DFT results

We ran r²SCAN+rVV10 on the band of the Si-O stretch of OH bonded to Si (one mode per cell) at the reacting site after the step O-Hf(C5H5)(NMe2)(OH)* + H2O → O-Hf(C5H5)(OH)2* + HNMe2 (earlier: HfCp(NMe2)3 binds at O-H and loses NMe2 as HNMe2, then H2O replaces the grafted group's NMe2 with OH, releasing HNMe2) on Q³ α-cristobalite SiO2(101) surface (4.9 SiOH nm⁻²) (1.6 nm² per periodic cell) (remark: not checked against measurements; the product may have lower forms) and found that its IR intensity per cell from the dynamic dipole normal to the surface is 58 km/mol.